Computed values

Task: estimate the r2SCAN+rVV10 result for the etch step CH2F2(g) → CH2F (on 1 N) + F (on 1 Ga) (CH2F2 breaking its C-F bond) on pristine GaN(10-10) (simulation cell of 0.99 nm²).
Answer: change in zero-point energy from the adsorbed reactant to the transition state -0.08 eV, zero-point energy correction to the TS energy with respect to the isolated reactants -0.04 eV, zero-point vibrational energy (ZPVE) correction to the pre-reaction adsorption energy 0.04 eV and zero-point energy correction to the reaction energy relative to the separated reactants 0.04 eV

Task: estimate the r2SCAN+rVV10 result for the etch step F2(g) → F (on a further Si and a further Si) + F (on a further Si), with the surface's Si-Si parted (the first reaction of F2 near the Si-Ge back bond of (*Ge)SiF3; once the site has reacted with 2 F2; Ge in place of two of the site's Si neighbours) on silicon (100)-(2×1) with a single fluorine on each dimer atom (surface area of 1.18 nm² per cell) (remark: the saddle may be that of another motion).
Answer: ZPVE correction to the activation barrier from the adsorbed state -0.01 eV and ZPE correction to the transition-state energy (vs. separated reactants) 0.02 eV

Task: estimate the r2SCAN+rVV10 result for the reaction O-Si(OEt)3* + H2O → O-Si(OH)(OEt)2* + EtOH (co-reactant's ligand exchange; following O-H* + Si(OEt)4 → O-Si(OEt)3* + EtOH; the grafted Si is bonded to one O of the surface) on amorphous SiO2 with a surface OH concentration of 4.1 per nm² (A = 1.45 nm² per surface cell) (remark: one patch of a glass that a learned potential made).
Answer: difference in zero-point energy between the transition state and the adsorbed state -0.06 eV, ZPE correction to the transition state energy, referenced to the separated reactants 0.03 eV, zero-point vibrational energy (ZPVE) correction to the adsorption energy of the reactant before it reacts 0.09 eV and zero-point vibrational energy (ZPVE) correction to the reaction energy between separated reactants and separated products 0.05 eV

Task: estimate the r2SCAN+rVV10 result for the etch step (*Ge)2(*GeCl)GeCl + HF(g) → (*Ge)2GeClF + *GeHCl (HF breaking the Ge-Ge dimer bond) on germanium (100) surface in the 2×1 reconstruction with one chlorine atom at each end of every dimer (simulation cell of 1.28 nm²).
Answer: change in zero-point energy from the adsorbed reactant to the transition state -0.07 eV, zero-point energy correction to the TS energy with respect to the isolated reactants -0.01 eV, zero-point vibrational energy (ZPVE) correction to the pre-reaction adsorption energy 0.06 eV and zero-point energy correction to the reaction energy relative to the separated reactants 0.02 eV

Task: estimate the r2SCAN+rVV10 result for the etch step (*N)2(*NH)Si(NH2) + HF(g) → (*N)(*NH)SiF(NH2) + *NH (HF breaking the Si-N back bond (to *N), with a neighbouring group of the surface as the proton's relay) on β-Si3N4(0001) with 6.0 NH2 and 6.0 NH per nm² (1.50 nm² cell).
Answer: ZPVE correction to the activation barrier from the adsorbed state 0.02 eV, ZPE correction to the transition-state energy (vs. separated reactants) 0.10 eV and ΔZPE_ads (before reaction) 0.07 eV

Q: What does r2SCAN+rVV10 give for the reaction O-H* + SiHCl3 → O-SiHCl2* + HCl (first ligand exchange) on (0001)-oriented α-Al2O3 with a hydroxylated surface, 15.3 bridge-bonded OH per nm² (A = 1.37 nm² per surface cell)?
A: The difference in zero-point energy between the transition state and the adsorbed state is -0.01 eV, the ZPE correction to the transition state energy, referenced to the separated reactants is 0.00 eV, the zero-point vibrational energy (ZPVE) correction to the adsorption energy of the reactant before it reacts is 0.01 eV and the zero-point vibrational energy (ZPVE) correction to the reaction energy between separated reactants and separated products is -0.12 eV.

Q: What does r2SCAN+rVV10 give for the reaction As (adatom) + Ge (top layer) → As (top layer) + Ge (adatom) (an adatom's exchange into the top layer) on adsorbate-free Ge-terminated Si(001) surface with 2×1 periodicity (A = 2.36 nm² per surface cell)?
A: The zero-point correction to the activation barrier is -0.02 eV and the zero-point correction to ΔE_rxn is 0.00 eV.

Q: What does r2SCAN+rVV10 give for the reaction CH3* + H* → CH2* + H2(g) (elimination from an adsorbed fragment; the group's H leaves with the other site's H, and its C atom bonds to that site) at an atom of a step's edge and a top atom bonded to it (Si-CH3 and C-H) on stepped (000-1) surface of 4H-SiC (bilayer step height), all other surface sites capped by H (A = 2.62 nm² per surface cell)?
A: The zero-point correction to the activation barrier is -0.33 eV and the ΔZPE of reaction (to separated products) is -0.29 eV.

Q: What does r2SCAN+rVV10 give for the reaction SiHCl* → SiCl* + H* (decomposition of an adsorbed fragment; the group's H moves to a surface Ge atom that is bonded to its site) bridging neighbouring atoms of two dimers in one row (Ge and Ge) on Ge monolayer on Si(001)-(2×1), bare except at the reaction site (A = 2.36 nm² per surface cell)?
A: The ZPE correction to the activation barrier, measured from the start of the path is -0.09 eV.

Task: estimate the r2SCAN+rVV10 result for the reaction In(CH3)3(g) + H* → In(CH3)2* + CH4(g) (exchange with a surface group; the molecule's C atom bonds to the surface group's H atom, and the rest of the molecule stays on the surface) at a surface P atom on H-covered 2×2 GaP(001) surface (one H atom per surface dimer, 1.18 nm² supercell).
Answer: difference in zero-point energy between the transition state and the adsorbed state -0.05 eV, ZPE correction to the transition state energy, referenced to the separated reactants -0.02 eV, zero-point vibrational energy (ZPVE) correction to the adsorption energy of the reactant before it reacts 0.03 eV and zero-point vibrational energy (ZPVE) correction to the reaction energy between separated reactants and separated products 0.08 eV

Task: estimate the r2SCAN+rVV10 result for the etch step *NbO + *F → NbOF(g) (the Nb is an adatom, and takes F from the terrace) on F-covered Nb(110) (7.3 F atoms per nm² on the terrace) (surface area of 1.23 nm² per cell).
Answer: zero-point correction to the activation barrier -0.03 eV

Q: What does r2SCAN+rVV10 give for the etch step CCl4(g) → CCl3 (near the surface, with no covalent bond to it) + Cl (on 3 Mo) (CCl4 breaking its C-Cl bond) on monolayer MoS2, with one top S in 16 missing (1.40 nm² cell)?
A: The ZPVE correction to the activation barrier from the adsorbed state is -0.02 eV, the ZPE correction to the transition-state energy (vs. separated reactants) is -0.01 eV and the ΔZPE_ads (before reaction) is 0.01 eV.

Q: What does r2SCAN+rVV10 give for the etch step *RuO2 + *O → RuO3(g) (the Ru is an adatom, and takes O from the terrace) on O-covered Ru(0001) (8.9 O atoms per nm² on the terrace) (surface area of 1.01 nm² per cell)?
A: The zero-point correction to the activation barrier is -0.04 eV and the ΔZPE of reaction with the products at infinite separation is -0.06 eV.

Task: estimate the r2SCAN+rVV10 result for the reaction RuCp2 → Ru(C5H5)* + C5H5* (dissociative adsorption) on bare TiN(100) (1.16 nm² cell) (remark: its electronic state is in doubt; the saddle covers only a later part of the step).
Answer: difference in zero-point energy between the transition state and the adsorbed state -0.09 eV

Q: What does r2SCAN+rVV10 give for the reaction Si (adatom) + Sb (top layer) → Si (top layer) + Sb (adatom) (an adatom's exchange into the top layer) on adsorbate-free Sb-terminated Si(001) surface with 2×1 periodicity (A = 2.36 nm² per surface cell)?
A: The zero-point correction to the activation barrier is -0.01 eV and the zero-point correction to ΔE_rxn is 0.02 eV.

Task: estimate the r2SCAN+rVV10 result for the ligand transfer F* + Hacac → acac* + HF, which hands acac to a top Zr atom (originally bonded to 5 F and 3 O) on ZrO2(-111) (monoclinic, fluorinated surface, 18.0 F/nm²) (surface area of 1.33 nm² per cell) (remark: the starting site has a lower form; the surface is metastable, as it has a lower form).
Answer: ZPVE correction to the activation barrier from the adsorbed state -0.06 eV, ZPE correction to the transition-state energy (vs. separated reactants) 0.03 eV and ΔZPE_ads (before reaction) 0.09 eV

Q: What does r2SCAN+rVV10 give for the reaction SiMe3(NMe2) → SiMe3* + NMe2* (dissociative adsorption) on bare Pt(111) (1.07 nm² cell) (remark: its electronic state is in doubt)?
A: The difference in zero-point energy between the transition state and the adsorbed state is -0.04 eV, the ZPE correction to the transition state energy, referenced to the separated reactants is -0.05 eV, the zero-point vibrational energy (ZPVE) correction to the adsorption energy of the reactant before it reacts is -0.02 eV and the ZPE correction to the reaction energy, separated reactants → product is -0.05 eV.

Q: What does r2SCAN+rVV10 give for the reaction P (adatom) + Si (top layer) → P (top layer) + Si (adatom) (an adatom's exchange into the top layer) on clean Si(001)-2×1 with −3.0% in-plane biaxial strain (A = 2.22 nm² per surface cell)?
A: The zero-point correction to the activation barrier is -0.03 eV and the zero-point correction to ΔE_rxn is -0.01 eV.

Q: What does r2SCAN+rVV10 give for the reaction SiH3(NiPr2) → SiH3* + NiPr2* (dissociative adsorption) on pristine Mo(110) surface (A = 1.12 nm² per surface cell)?
A: The difference in zero-point energy between the transition state and the adsorbed state is -0.06 eV, the ZPE correction to the transition state energy, referenced to the separated reactants is -0.11 eV, the zero-point vibrational energy (ZPVE) correction to the adsorption energy of the reactant before it reacts is -0.05 eV and the ZPE correction to the reaction energy, separated reactants → product is -0.14 eV.